CoTi (#221), (110) face, t_film = 8.3 Å; PBEsol (remark: doubtful); density of states within about 0.2 eV of the Fermi level 0.858 states/eV per atom; spin polarisation near the Fermi level 4.24 %; largest spin moment on one atom 0.246 μB
C40 niobium disilicide (#180), (0001) face, t_film = 8.8 Å; r²SCAN; density of states within about 0.2 eV of the Fermi level 0.737 states/eV per atom
rock-salt HfN (Fm-3m), (001) surface, 13.5 Å film; PBE; density of states within about 0.2 eV of the Fermi level 0.283 states/eV per atom
NiAl, (110) film, about 10 Å thick, with Fe for the outermost Al; WC; density of states within about 0.2 eV of the Fermi level 0.762 states/eV per atom; spin polarisation near the Fermi level -44.03 %; largest spin moment on one atom 2.974 μB